Simulation summary

1. loss of O⁻ from RuO(OH)2 on gas-phase electron attachment to leave neutral Ru(OH)2: B2GP-PLYP-D3(BJ)//ωB97X-D3(BJ) (remark: not checked against measurements; a ground state's spin is unsure) thermodynamic threshold energy at 0 K 3.53 eV
2. gas-phase dissociative electron attachment e⁻ + SnCl4(PMe3) → SnCl3(PMe3)⁻ + Cl: PBE0-D3(BJ)//ωB97X-D3(BJ) (remark: not checked against measurements) thermodynamic threshold energy at 0 K 0.12 eV